DFT results

r2SCAN+rVV10 gives Pmn21 AgCd2GaS4(100) on P213 RuGe(100) an ideal work of separation of 1.46 J/m², a shortest interatomic distance across the interface of 2.30 Å and an interfacial dipole energy of 0.475 eV.
r2SCAN+rVV10 with HSE06 band edges gives a film of c-BN(100) on monoclinic BiVO₄(010) a ΔEv (BN relative to BiVO₄) of 0.228 eV and a ΔEc (BN relative to BiVO₄) of 2.88 eV.
DFT (r2SCAN) gives titanium in aluminum at 800 K a change in crystal volume due to one solute atom of 0.867 Å^3.
r2SCAN+rVV10 with HSE06 band edges gives a HfSSe/W₀.₂₅Mo₀.₇₅Te₂ heterobilayer a ΔEc (HfSSe relative to W0.25Mo0.75Te2) of -1.02 eV.
r2SCAN+rVV10 with HSE06 band edges predicts that I4/mcm SrS2(001) on I-42m Cu2HgSiTe4(001) has a ΔEv (SrS₂ relative to Cu₂HgSiTe₄) of -1.43 eV and a ΔEc (SrS₂ relative to Cu₂HgSiTe₄) of 0.252 eV.
r2SCAN+rVV10 predicts that cation-ordered rock-salt Li₃NbO₄(100) grown on cubic Si(100) has a shortest interatomic distance across the interface of 1.70 Å and an interfacial dipole energy of -1.85 eV.
r2SCAN+rVV10 gives hexagonal Nb₂GaC(0001) grown on trirutile MgSb₂O₆(101) (remark: this method failed a lab check: work of separation) an ideal work of separation of 4.46 J/m².
r2SCAN+rVV10 with HSE06 band edges gives a film of orthorhombic Bi₂TeO₆(010) on tetragonal Cu₂WS₄(001) a ΔEv (Bi₂TeO₆ relative to Cu₂WS₄) of -1.11 eV and a ΔEc (Bi₂TeO₆ relative to Cu₂WS₄) of -0.444 eV.
DFT (r2SCAN) predicts that orthorhombic Mn₂Fe₃Al₃ (Immm) has a shear modulus of elasticity of 45 GPa and a Young modulus of 119 GPa.
HSE06+SOC gives the interface of Si with Si₀.₇₁₈₇₅Ge₀.₁₅₆₂₅Sn₀.₁₂₅, pseudomorphic on Si₀.₇₁₈₇₅Ge₀.₁₅₆₂₅Sn₀.₁₂₅(110) a ΔEc (Si₀.₇₁₈₇₅Ge₀.₁₅₆₂₅Sn₀.₁₂₅ relative to Si) of 0.154 eV, a ΔEv (Si relative to Si₀.₇₁₈₇₅Ge₀.₁₅₆₂₅Sn₀.₁₂₅) of -0.238 eV and a calculated bandgap of Si of 0.901 eV.
r2SCAN+rVV10 with HSE06 band edges predicts that rhombohedral B(101̄1) contacted by orthorhombic CuTe(001) (remark: this method failed a lab check: a barrier's change between two metals on one substrate) has an electron barrier height of 1.73 eV and a hole barrier height of 0.320 eV.
r2SCAN+rVV10 predicts that Fd-3m YPt2(100) on Fm-3m BaO(100) has a shortest interatomic distance across the interface of 2.19 Å and an interfacial dipole energy of 2.88 eV.
r2SCAN+rVV10 with HSE06 band edges predicts that β-SiB₃(010) contacted by tetragonal MoSi₂(101) (remark: this method failed a lab check: a barrier's change between two metals on one substrate) has an electron barrier height of 0.754 eV and a hole barrier height of 1.44 eV.
HSE06+SOC predicts that Zn0.4375Cd0.5625Se/Cd0.375Mg0.625S0.125Se0.875 on Zn0.5Cd0.5Se(001) has a ΔEc (Cd₀.₃₇₅Mg₀.₆₂₅S₀.₁₂₅Se₀.₈₇₅ relative to Zn₀.₄₃₇₅Cd₀.₅₆₂₅Se) of 0.453 eV, a ΔEv (Zn₀.₄₃₇₅Cd₀.₅₆₂₅Se relative to Cd₀.₃₇₅Mg₀.₆₂₅S₀.₁₂₅Se₀.₈₇₅) of 0.485 eV, a calculated bandgap of Zn₀.₄₃₇₅Cd₀.₅₆₂₅Se of 1.68 eV and a calculated bandgap of Cd₀.₃₇₅Mg₀.₆₂₅S₀.₁₂₅Se₀.₈₇₅ of 2.62 eV.
r2SCAN+rVV10 predicts that Pnma SrCaSi(001) on Fm-3m ZrO2(111) has an ideal work of separation of 1.06 J/m², a shortest interatomic distance across the interface of 2.22 Å and an interfacial dipole energy of -1.21 eV.
DFT (r2SCAN) predicts that tetragonal UNiAs₂ (P4/nmm) (remark: the crystal is unstable) has an exothermicity of the reaction with Mg(s) of 1.17 eV per Mg atom.
DFT (r2SCAN) gives Li on InAs(110) an interfacial energy γ of -3.14 J/m².
r2SCAN+rVV10 predicts that L12 ScRh₃(100) grown on fcc Al(100), coincidence cell 2 has an ideal work of separation of 6.32 J/m², a shortest interatomic distance across the interface of 2.49 Å and a contact potential difference Φ(ScRh₃) − Φ(Al) of 0.655 eV.
HSE06+SOC predicts that the interface of In₀.₃₁₂₅Ga₀.₆₈₇₅As₀.₃₇₅P₀.₆₂₅ with Sn₀.₁₂₅Ge₀.₈₇₅, pseudomorphic on Ge(110) (remark: this method failed a lab check: barrier for electrons) has a ΔEc (Sn0.125Ge0.875 relative to In0.3125Ga0.6875As0.375P0.625) of -0.282 eV.
r2SCAN+rVV10 predicts that P42/mnm MoO2(100) on C2/m MgV2O6(001) (remark: this method failed a lab check: work of separation) has an ideal work of separation of 0.219 J/m².
r2SCAN with HSE06 band edges gives HfMg on SiO₂ (remark: a learned potential made the glass; doubtful) a hole barrier height of 5.88 eV.
r2SCAN+rVV10 with HSE06 band edges gives CdPSe3 on SnSe2 a ΔEc (CdPSe₃ relative to SnSe₂) of 1.18 eV.
r2SCAN+rVV10 predicts that monoclinic As₂Se₃(010) grown on β-PbF₂(110) has an ideal work of separation of 0.369 J/m², a shortest interatomic distance across the interface of 3.03 Å and an interfacial dipole energy of 0.0997 eV.
r2SCAN+rVV10 with HSE06 band edges predicts that a film of tetragonal LaOCl(001) on cubic Si(100) has a ΔEv (LaOCl relative to Si) of -3.58 eV and a ΔEc (LaOCl relative to Si) of 0.910 eV.
DFT (r2SCAN) predicts that orthorhombic MnNi₂(101) surface (Immm) has a surface formation energy of 1.9 J/m².
HSE06 with r2SCAN's spin-orbit shift gives a W₀.₅Mo₀.₅S₂/WSe₂ heterobilayer a calculated bandgap of WSe₂ of 1.72 eV and a calculated bandgap of W0.5Mo0.5S2 of 2.05 eV.
r2SCAN+rVV10 predicts that cubic SrTiO₃(100) grown on orthorhombic ThS₂(100) has an ideal work of separation of 1.15 J/m², a shortest interatomic distance across the interface of 2.25 Å and an interfacial dipole energy of -1.64 eV.
r2SCAN+rVV10 predicts that hexagonal Mg(0001) grown on orthorhombic ScGe₂(010) has an ideal work of separation of 2.33 J/m², a shortest interatomic distance across the interface of 2.72 Å and a contact potential difference Φ(Mg) − Φ(ScGe₂) of -1.25 eV.
r2SCAN+rVV10 gives rhombohedral RbTmS₂(101̄1) grown on hexagonal MoTe₂(0001), coincidence cell 2 an ideal work of separation of 0.214 J/m², a shortest interatomic distance across the interface of 3.46 Å and an interfacial dipole energy of -0.878 eV.
r2SCAN+rVV10 predicts that orthorhombic LaYO₃(110) grown on cubic Li₂Te(111) has an ideal work of separation of 0.922 J/m², a shortest interatomic distance across the interface of 1.78 Å and an interfacial dipole energy of -0.882 eV.
r2SCAN+rVV10 gives Ag(111) on TaN(10−10) (tungsten carbide structure) an ideal work of separation of 1.34 J/m², a metal–substrate work of adhesion Wa (not exceeding 2σ_metal) of 1.34 J/m², an angle of contact of 85.2 deg and an interfacial distance of 2.29 Å.
r2SCAN+rVV10 predicts that P63/mmc V2AlC(0001) on Pmc21 AlInN2(100) [wurtzite (11-20)] has a shortest interatomic distance across the interface of 1.87 Å and an interfacial dipole energy of 1.66 eV.